trigonal Co2TiAs2 in No. 164 was studied in GGA-PBEsol, where its volume equals 14.3 Å³/atom.

Within HSE, trigonal NiCo2Ru3 in No. 156 is found to have a density of states within about 0.4 eV of the Fermi level of 0.474 states/eV per atom, a spin polarisation near the Fermi level of -8.28 % and a largest spin moment on one atom of 2.204 μB.

Within HSE, rhombohedral BiInTeSe in No. 166 (periodic 2/2 multilayer) is found to have a volume of 31.0 Å³/atom.

Within LDA, cubic perovskite NbSrO3 is found to have a density of states within about 0.4 eV of the Fermi level of 0.242 states/eV per atom.

Within GGA-PBEsol, Nb2SeS in Pmm2 (1 + 1 superlattice) is found to have a formation energy of -0.89 eV/atom.

monoclinic Pb2Pd2SeS in No. 7 (periodic 2/2 multilayer) was studied in r²SCAN, where its formation energy equals -0.42 eV/atom.

Within WC, hexagonal NbS in No. 187 is found to have a density of states within about 0.4 eV of the Fermi level of 0.610 states/eV per atom.

Within r²SCAN, a free-standing 2D crystal of Mn2SSe2 (parallel bilayer, Se-on-S stacking) is found to have a calculated band gap of 0.00 eV.

tetragonal Zn3Au in No. 139 was studied in PET-OMat-S (machine-learned potential), where its elastic constant C44 equals 22.97 GPa, its highest zone-centre vibration of the computed cell equals 164.1 cm⁻¹, its Poisson's ratio (Hill average) equals 0.408, its longitudinal speed of sound in a polycrystal equals 3.335 km/s, its transverse speed of sound in a polycrystal equals 1.317 km/s and its elastic Debye temperature equals 178.4 K.

tetragonal Ni3W in No. 123 was studied in GAM, where its volume equals 12.2 Å³/atom.

Pt3PdCoNiSi6 in Pm was studied in HSE, where its calculated band gap equals 0.00 eV.

WMoP2Br2 in P3m1 was studied in evGW@r2SCAN, where its calculated band gap equals 0.40 eV.

monoclinic BiAl2Rb2AsH2 in No. 6 (periodic 1/1 multilayer) was studied in PET-MAD-S 1.6+D3(BJ) (machine-learned potential), where its volume equals 25.5 Å³/atom.

Within r²SCAN, orthorhombic Pd3Mg in No. 59 is found to have a formation energy of -0.47 eV/atom.

Within r2SCAN+rVV10, tetragonal AlOs4 in No. 87 is found to have a calculated band gap of 0.00 eV.

orthorhombic WVLa2N4 in No. 51 (periodic 2/2 multilayer) was studied in GGA-PBEsol, where its elastic Debye temperature equals 535.2 K.